First-principles data

Compound; Symmetry; Case; Method; Remark; Result
tetragonal La2CrCu3P4; P-4m2; -; LDA+SOC; -; "maximum site-projected spin moment 3.167 Bohr magnetons; maximum absolute local orbital moment 0.014 Bohr magnetons"
rhombohedral KTlMnSnI6; R3; on the lattice of TlAgMnSnI6; LDA; -; maximum site-projected spin moment 4.359 Bohr magnetons
monoclinic C4H16Cl4FeN2; P2_1/c; at 1.5 GPa; HSE06+D3(BJ); -; maximum site-projected spin moment 3.589 Bohr magnetons
monoclinic V2Pt2S6TeSe; Cm; -; HSEsol; -; maximum site-projected spin moment 1.408 Bohr magnetons
tetragonal Tl2MnSnTe4; I-42m; +1% biaxial strain in the (001) plane; BLYP; -; maximum site-projected spin moment 4.492 Bohr magnetons
tetragonal CrGeO4; P-42_1m; -; HSE; -; maximum site-projected spin moment 2.097 Bohr magnetons
monoclinic La2NiPtO6; C2/m; spins parallel; r²SCAN; -; maximum site-projected spin moment 1.585 Bohr magnetons
FeGe2F6; P-1; -3% biaxial strain in the (001) plane; HSE; -; maximum site-projected spin moment 3.739 Bohr magnetons
tetragonal EuAgTeF; P4/nmm; +3% uniaxial strain along [110]; GGA-PBEsol; -; "maximum site-projected spin moment 6.644 Bohr magnetons; strain energy per atom 3.038 meV/atom; uniaxial stress σ (positive in tension) 1.558 GPa"
Cr2ZrTi2CN4; Imm2; -; HSE; -; maximum site-projected spin moment 2.728 Bohr magnetons
orthorhombic HfZrMoTiO8; P222; +1.6% uniaxial strain along [010]; r²SCAN; -; "maximum site-projected spin moment 1.191 Bohr magnetons; strain energy per atom 2.320 meV/atom; uniaxial stress σ (positive in tension) 4.264 GPa"
triclinic C6H16CoN10O8; P-1; +1.2% biaxial strain in the (001) plane; HSE06+D3; -; maximum site-projected spin moment 2.757 Bohr magnetons
orthorhombic CsRbNiBr5; Imm2; on the lattice of CsRbNiCl5; WC; -; maximum site-projected spin moment 0.681 Bohr magnetons
tetragonal Hf3MnPd12; P4/mmm; +4.5% shear strain between [001] and [110]; HISS; doubtful: the result may have an error that comes from the set-up or the analysis; maximum site-projected spin moment 4.608 Bohr magnetons
rhombohedral CoTiCl6; R-3; -; PBE0; -; "maximum site-projected spin moment 2.673 Bohr magnetons; 50th-percentile optical transition energy 7.582 eV"
triclinic C8H24N6NiO4; P-1; -; LDA+U; -; maximum site-projected spin moment 1.692 Bohr magnetons
MgMn2SSe2; Imm2; -; SCAN+rVV10; not the ground state; maximum site-projected spin moment 4.472 Bohr magnetons
cubic WNi7; Fm-3m; +2.4% uniaxial strain along [111]; HSE; doubtful; maximum site-projected spin moment 1.049 Bohr magnetons
FeI3; R-3; on the lattice of RuI3; HSE; -; maximum site-projected spin moment 3.971 Bohr magnetons
Rb2NaFeBr6; Immm; spins parallel; optPBE-vdW; -; maximum site-projected spin moment 3.754 Bohr magnetons
rhombohedral Na2OsCl6; R-3; -1.5% biaxial strain in the (0001) plane, other dimensions held; HSE; -; maximum site-projected spin moment 1.618 Bohr magnetons
Cr4AgHgSe8; F-43m; spins up-up-down-down; LDA; -; "maximum site-projected spin moment 2.658 Bohr magnetons; total energy with respect to the solution started from parallel spins 82.15 meV per Cr atom"
Na2LiFeH6; P-3m1; spins up-up-down; LDA (VWN); -; maximum site-projected spin moment 1.018 Bohr magnetons
KMnVF6; P312; -; HLE16; -; maximum site-projected spin moment 4.734 Bohr magnetons